According to MS1, InGa2P3 (space group I-4m2) (ε_biax = -1.2% in the (001) plane) has an atomic volume of 21.9 Å^3/atom. According to Hartree-Fock, ordered In0.2Al0.8P (space group R3m) (at p = 4.5 GPa) (remark: without LO-TO splitting) has an ω_max(Γ) of 529 1/cm. At the r2SCAN meta-GGA level, Ca2NiCu (space group Amm2) shows a formation energy per atom of -0.08 eV/atom. According to rev-vdW-DF2, GeSi8C (space group R3m) has an electronic density of states near the Fermi level (within about 0.2 eV) of 0.058 states/eV per atom.